DFT results

When polar orthorhombic (Pca21) Hf0.5Zr0.5O2 with La on 12.5% of the cation sites and W on 6.25% of the cation sites (stress-free, one quasi-random Hf13Zr13La4W2O64 cell, lowest unconstrained path found for polarization reversal in 32 formula units) is calculated with HSE06 on r2SCAN+rVV10 geometries, the calculated band gap (at the transition state) is 3.97 eV.

We ran PBEsol on r2SCAN geometries on Pd_V in V₂N [P3̄1m] (chemical-potential range limited by precipitation of the pure elements or by vacancies forming spontaneously, without other compounds as competing phases) (remark: not checked against measurements) and found that its solution energy (V-rich, Pd from bulk Pd) is 2.97 eV and its solution energy (N-rich, Pd from bulk Pd) is 1.29 eV.

When an O atom (bonded to 3 Ga; 2.43 Å from the defect) at an O vacancy holding two H (charge +2; as one H on metal and a hydroxyl; the missing O was bonded to 2 Ga and 2 Zn; nearest metals Ga at 1.9 Å, Zn at 1.9 Å, Ga at 2.4 Å, Zn at 2.5 Å and Zn at 3.3 Å) in amorphous Ga-Zn oxide (Ga:Zn = 2:1) is calculated with r²SCAN (remark: such values missed their lab check; a learned potential made the glass), the quadrupole coupling C_Q of ¹⁷O is 4.75 MHz and the field-gradient asymmetry η is 0.30.

When the reaction Si-CH3 + H2S → Si-SH + CH4 of one molecule with one Si-CH3 bond in low-k organosilicate glass (SiCOH) with a 1:1 CH3:Si ratio (Si₂₂C₂₂O₃₃H₆₆ supercell) (cleavage product of one typical scissile bond (1.85 Å), from attack at Si bearing 3 O and 1 C, leaving-group C attached to 3 H and 1 Si at 110°, 111° and 112° to the original bond) is calculated with r2SCAN+rVV10 (remark: the glass is a bond-switching model), the Bader charge of the attacked Si is 3.14 e and the Bader charge of the molecule's S is -0.69 e.

When the reaction MoH2Cp2* → MoH2(cyclo[CCHCHCHCH])(Cp)* + H* on Si-terminated tetragonal MoSi2(112) precovered with 7.3 H per nm² (slab cell with a surface area of 1.65 nm²) is calculated with optB88-vdW//rev-vdW-DF2 (remark: the same calculation in rev-vdW-DF2 missed its lab check on clean surfaces' barriers), the energy of the transition state relative to the gas-phase reactant is -0.17 eV.

We ran r2SCAN+rVV10 on the reaction Si-O + NH3 → Si-NH2 + H-O of one molecule with one Si-O bond in amorphous SiOₓ with x = 1.5 (modelled as Si44O66) (at one 1.61 Å bond picked as typical, with the attacked Si bonded to 4 O, and the leaving O to 2 Si at an angle of 165° to the bond, in the product) (remark: the glass is a bond-switching model; other bonds change too) and found that its distance from the attacked Si to the leaving O is 3.20 Å, its distance from the attacked Si to the molecule's N is 1.75 Å, its distance from the molecule's N to the transferred H is 2.37 Å and its distance from the leaving O to the transferred H is 0.97 Å.

We ran RPBE on rescaled r2SCAN geometries on an unsupported Ø 0.83 nm nanowire with [100] axial orientation, made of ZrSi₂ [Cmcm] (12 atoms/cell, cell formula Zr₄Si₈) (remark: not checked against measurements; partly reconstructed from the ideal cut) and found that its excess energy over the bulk crystal (0 K) is 0.794 eV/atom and its excess energy per nominal surface area (0 K) is 1.56 J/m².

We ran HSE06 ΔSCF on r2SCAN+rVV10 geometries on an O atom (in C5H7O2; bonded to C, and to Sn of the surface; one of 2 alike) of reacted acetylacetone (enol) (split into C5H7O2 (on Sn) and H (on O)) on bare SnO₂ rutile (110) surface (θ = 0.78 nm⁻²) (remark: not checked against measurements; other products may be lower) and found that its core-level O 1s binding-energy shift (relative to O bonded to C in gaseous Hacac) is 0.58 eV.